DFT results

With r²SCAN+rVV10, we obtain for a ferroelectric Pca2_1 HfO2(111) film sandwiched between Ru(0001) electrodes under short-circuit conditions (4 cation planes thick, hcp Ru strained to fit the film, abrupt single-domain model, polarization counted from cubic fluorite, planes counted from the interface that the polarization points away from) (remark: not checked against measurements) a Bader charge averaged over the cations in cation plane 1 of 2.57 e, a Bader charge averaged over the cations in cation plane 2 of 2.66 e, a Bader charge averaged over the cations in cation plane 3 of 2.66 e and a Bader charge averaged over the cations in cation plane 4 of 2.51 e.

Calculations on a wurtzite Al0.67Sc0.33N(0001) thin-film capacitor with its top and bottom Pt(111) electrodes shorted together (8 cation planes thick, ordered alloy with zigzag chains of the rarer cation, fcc Pt strained to fit the film, abrupt single-domain model, with Si in place of all the outermost cations at its top interface, polarized toward the top interface, planes counted from the interface that the polarization points away from) with r²SCAN+rVV10 (remark: not checked against measurements; an electrode reconstructed) yield a Bader charge averaged over the cations in cation plane 1 of 2.23 e, a Bader charge averaged over the cations in cation plane 2 of 2.23 e, a Bader charge averaged over the cations in cation plane 3 of 2.23 e, a Bader charge averaged over the cations in cation plane 4 of 2.23 e, a Bader charge averaged over the cations in cation plane 5 of 2.22 e and a Bader charge averaged over the cations in cation plane 6 of 2.23 e.

Calculations on a wurtzite ZnO(0001) thin-film capacitor with its top and bottom Pt(111) electrodes shorted together (tFE = 8 cation layers, Pt (fcc) strained to the FE, abrupt interfaces, single domain, P pointing toward higher layer numbers) with r²SCAN+rVV10 (remark: not checked against measurements) yield a Bader charge averaged over the cations in cation plane 1 of 1.26 e, a Bader charge averaged over the cations in cation plane 2 of 1.26 e, a Bader charge averaged over the cations in cation plane 3 of 1.27 e, a Bader charge averaged over the cations in cation plane 4 of 1.27 e, a Bader charge averaged over the cations in cation plane 5 of 1.27 e and a Bader charge averaged over the cations in cation plane 6 of 1.27 e.

Calculations on a wurtzite-type Al0.67Sc0.33N(0001) capacitor with Al-terminated CoAl(001) electrodes at zero bias (8 cation planes thick, ordered alloy with zigzag chains of the rarer cation, CsCl-type CoAl strained to fit the film, abrupt single-domain model, planes counted from the interface that the polarization points away from) with r²SCAN+rVV10 (remark: not checked against measurements) yield a Bader charge averaged over the cations in cation plane 1 of 2.21 e, a Bader charge averaged over the cations in cation plane 2 of 2.23 e, a Bader charge averaged over the cations in cation plane 3 of 2.23 e, a Bader charge averaged over the cations in cation plane 4 of 2.23 e, a Bader charge averaged over the cations in cation plane 5 of 2.23 e and a Bader charge averaged over the cations in cation plane 6 of 2.23 e.

Calculations on a ferroelectric Pca2_1 ZrO2(001) film sandwiched between Ti(0001) electrodes under short-circuit conditions (8 cation planes thick, hcp Ti strained to fit the film, abrupt single-domain model, polarization counted from cubic fluorite, planes counted from the interface that the polarization points away from) with r²SCAN+rVV10 (remark: not checked against measurements; the film became distorted at an interface) yield a Bader charge averaged over the cations in cation plane 1 of 2.20 e, a Bader charge averaged over the cations in cation plane 2 of 2.68 e, a Bader charge averaged over the cations in cation plane 3 of 2.68 e, a Bader charge averaged over the cations in cation plane 4 of 2.68 e, a Bader charge averaged over the cations in cation plane 5 of 2.68 e and a Bader charge averaged over the cations in cation plane 6 of 2.64 e.

With r²SCAN+rVV10, we obtain for the WSi2(001)/Pca2_1-Hf0.5Zr0.5O2(001)/WSi2(001) junction in short circuit with Si termination of both electrodes (8 cation planes thick, ordered alloy, tetragonal WSi2 strained to fit the film, abrupt single-domain model, polarization counted from cubic fluorite, polarized from bottom to top, with one O moved from the film's outermost layer into the electrode at the bottom interface, one per 53 Å², neutral cell, planes counted from the interface that the polarization points away from) (remark: not checked against measurements) a Bader charge averaged over the cations in cation plane 1 of 2.51 e, a Bader charge averaged over the cations in cation plane 2 of 2.67 e, a Bader charge averaged over the cations in cation plane 3 of 2.67 e, a Bader charge averaged over the cations in cation plane 4 of 2.67 e, a Bader charge averaged over the cations in cation plane 5 of 2.67 e and a Bader charge averaged over the cations in cation plane 6 of 2.67 e.

With r²SCAN+rVV10, we obtain for a T-phase (P4mm) PbTiO3 (001) layer between two grounded Al (001) contacts (17 cation planes thick, ending in TiO2, fcc Al strained to fit the film, abrupt single-domain model, planes counted from the interface that the polarization points away from) (remark: not checked against measurements) a Bader charge averaged over the cations in cation plane 1 of 2.18 e, a Bader charge averaged over the cations in cation plane 2 of 1.42 e, a Bader charge averaged over the cations in cation plane 3 of 2.27 e, a Bader charge averaged over the cations in cation plane 4 of 1.42 e, a Bader charge averaged over the cations in cation plane 5 of 2.28 e and a Bader charge averaged over the cations in cation plane 6 of 1.42 e.

With r²SCAN+rVV10, we obtain for tetragonal-phase (P4mm) PbTiO3(001) with SrO-terminated SrRuO3(001) top and bottom contacts shorted together (17 cation planes thick, ending in TiO2, cubic perovskite SrRuO3 strained to fit the film, abrupt single-domain model, with Al in place of all the outermost cations at its top interface, polarized toward the top interface, planes counted from the interface that the polarization points away from) (remark: not checked against measurements) a Bader charge averaged over the cations in cation plane 1 of 2.29 e, a Bader charge averaged over the cations in cation plane 2 of 1.43 e, a Bader charge averaged over the cations in cation plane 3 of 2.30 e, a Bader charge averaged over the cations in cation plane 4 of 1.43 e, a Bader charge averaged over the cations in cation plane 5 of 2.30 e and a Bader charge averaged over the cations in cation plane 6 of 1.43 e.

Calculations on a shorted capacitor of polar (Pca21) Hf0.5Zr0.5O2 (001) between Mo(110) electrodes (8 cation planes thick, ordered alloy, bcc Mo strained to fit the film, abrupt single-domain model, polarization counted from cubic fluorite, with 1 O removed for each outermost cation at its top interface, polarized away from the top interface, planes counted from the interface that the polarization points away from) with r²SCAN+rVV10 (remark: not checked against measurements) yield a Bader charge averaged over the cations in cation plane 1 of 2.12 e, a Bader charge averaged over the cations in cation plane 2 of 2.66 e, a Bader charge averaged over the cations in cation plane 3 of 2.67 e, a Bader charge averaged over the cations in cation plane 4 of 2.67 e, a Bader charge averaged over the cations in cation plane 5 of 2.67 e and a Bader charge averaged over the cations in cation plane 6 of 2.67 e.

Calculations on an MFM capacitor of tetragonal (P4mm) PbTiO3 (001) with its Ru-terminated RuAl(001) top and bottom electrodes shorted (monodomain ferroelectric of 17 cation planes with PbO terminations, CsCl-type RuAl epitaxially strained to it, atomically sharp interfaces, planes counted from the interface with negative bound polarization charge) with r²SCAN+rVV10 (remark: not checked against measurements; the electrode is strained by up to 8.0%) yield a Bader charge averaged over the cations in cation plane 1 of 1.35 e, a Bader charge averaged over the cations in cation plane 2 of 2.28 e, a Bader charge averaged over the cations in cation plane 3 of 1.42 e, a Bader charge averaged over the cations in cation plane 4 of 2.28 e, a Bader charge averaged over the cations in cation plane 5 of 1.42 e and a Bader charge averaged over the cations in cation plane 6 of 2.28 e.

Calculations on a shorted capacitor of polar (Pca21) ZrO2 (001) between Al(111) electrodes (8 cation planes thick, fcc Al strained to fit the film, abrupt single-domain model, polarization counted from cubic fluorite, planes counted from the interface that the polarization points away from) with r²SCAN+rVV10 (remark: not checked against measurements; the electrode is strained by up to 6.5%) yield a Bader charge averaged over the cations in cation plane 1 of 2.61 e, a Bader charge averaged over the cations in cation plane 2 of 2.68 e, a Bader charge averaged over the cations in cation plane 3 of 2.68 e, a Bader charge averaged over the cations in cation plane 4 of 2.68 e, a Bader charge averaged over the cations in cation plane 5 of 2.68 e and a Bader charge averaged over the cations in cation plane 6 of 2.68 e.

With r²SCAN+rVV10, we obtain for a shorted MIM structure with TiN(001) plates and a (001)-oriented P4mm KNbO3 insulator (17 cation planes thick, ending in KO, rock-salt TiN strained to fit the film, abrupt single-domain model, polarity named as it started, planes counted from the interface that the polarization points away from) (remark: not checked against measurements; the electrode is strained by up to 6.0%; the film lost most of its polarization as it relaxed) a Bader charge averaged over the cations in cation plane 1 of 0.80 e, a Bader charge averaged over the cations in cation plane 2 of 2.77 e, a Bader charge averaged over the cations in cation plane 3 of 0.83 e, a Bader charge averaged over the cations in cation plane 4 of 2.82 e, a Bader charge averaged over the cations in cation plane 5 of 0.83 e and a Bader charge averaged over the cations in cation plane 6 of 2.82 e.

With r²SCAN+rVV10, we obtain for a T-phase (P4mm) PbTiO3 (001) layer between two grounded Pt (001) contacts (17 cation planes thick, ending in PbO, fcc Pt strained to fit the film, abrupt single-domain model, with Sr in place of all the outermost cations at its top interface, polarized away from the top interface, planes counted from the interface that the polarization points away from) (remark: not checked against measurements) a Bader charge averaged over the cations in cation plane 1 of 1.58 e, a Bader charge averaged over the cations in cation plane 2 of 2.27 e, a Bader charge averaged over the cations in cation plane 3 of 1.43 e, a Bader charge averaged over the cations in cation plane 4 of 2.29 e, a Bader charge averaged over the cations in cation plane 5 of 1.43 e and a Bader charge averaged over the cations in cation plane 6 of 2.29 e.

Calculations on a shorted capacitor of polar (Pca21) Hf0.5Zr0.5O2 (001) on W(110) and under Mo(110) (8 cation planes thick, ordered alloy, bcc W and bcc Mo strained to fit the film, abrupt single-domain model, polarization counted from cubic fluorite, polarized toward the top interface, planes counted from the interface that the polarization points away from) with r²SCAN+rVV10 (remark: not checked against measurements) yield a Bader charge averaged over the cations in cation plane 1 of 2.44 e, a Bader charge averaged over the cations in cation plane 2 of 2.67 e, a Bader charge averaged over the cations in cation plane 3 of 2.67 e, a Bader charge averaged over the cations in cation plane 4 of 2.67 e, a Bader charge averaged over the cations in cation plane 5 of 2.67 e and a Bader charge averaged over the cations in cation plane 6 of 2.67 e.

Calculations on tetragonal-phase (P4mm) BaTiO3(001) with SrO-terminated SrRuO3(001) top and bottom contacts shorted together (17 cation planes thick, ending in TiO2, cubic perovskite SrRuO3 strained to fit the film, abrupt single-domain model, with Hf in place of all the outermost cations at its top interface, polarized toward the top interface, planes counted from the interface that the polarization points away from) with r²SCAN+rVV10 (remark: not checked against measurements) yield a Bader charge averaged over the cations in cation plane 1 of 2.30 e, a Bader charge averaged over the cations in cation plane 2 of 1.56 e, a Bader charge averaged over the cations in cation plane 3 of 2.30 e, a Bader charge averaged over the cations in cation plane 4 of 1.56 e, a Bader charge averaged over the cations in cation plane 5 of 2.30 e and a Bader charge averaged over the cations in cation plane 6 of 1.56 e.

Calculations on a ferroelectric Pca2_1 ZrO2(001) film sandwiched between Ir(111) electrodes under short-circuit conditions (8 cation planes thick, fcc Ir strained to fit the film, abrupt single-domain model, polarization counted from cubic fluorite, planes counted from the interface that the polarization points away from) with r²SCAN+rVV10 (remark: not checked against measurements; the electrode is strained by up to 6.2%) yield a Bader charge averaged over the cations in cation plane 1 of 2.61 e, a Bader charge averaged over the cations in cation plane 2 of 2.68 e, a Bader charge averaged over the cations in cation plane 3 of 2.68 e, a Bader charge averaged over the cations in cation plane 4 of 2.68 e, a Bader charge averaged over the cations in cation plane 5 of 2.68 e and a Bader charge averaged over the cations in cation plane 6 of 2.68 e.